Calculated properties

Nb₂WMo [Cmm2] by PET-MAD-S 1.6 (machine-learned potential) → minimum optical phonon frequency ω_min at the Γ point (imaginary modes negative) 82.54 cm-1